DFT results

- C12H6N18ORb2 (C2/c): r²SCAN+rVV10 linear pressure coefficient of Eg 3.2 meV/GPa, theoretical band gap volume deformation potential -0.06 eV, theoretical direct band gap deformation potential ∂Eg,dir/∂ln V -0.05 eV, modulus of hydrostatic compression 18.0 GPa
- C₂CeO₆Rb (C2/c): r²SCAN+U shifted to the HSE06 gap direct absorption edge (α = 1 μm⁻¹) 5.53 eV, theoretical energy difference ΔE (absorption onset minus band gap) 1.13 eV, direct absorption edge (α = 10 μm⁻¹) 7.62 eV, absorption coefficient at 589 nm from direct transitions 0.00 per μm, η_max of an ideal 0.5 μm thick solar cell (direct transitions only) 0.0 %
- CrSSb (P2₁3): DFT-r2SCAN rigidity modulus 54.6 GPa, Young's modulus 134 GPa, Poisson's ratio 0.23, crystal density 5.67 g/cm3, modulus of hydrostatic compression 81.5 GPa, universal anisotropy 0.15
- AlMn₂Si (Pmmm): DFT-r2SCAN elastic constant C11 264 GPa, elastic constant C12 75.5 GPa, elastic constant C13 11.5 GPa, elastic constant C22 175 GPa, elastic constant C23 70.0 GPa, elastic constant C33 284 GPa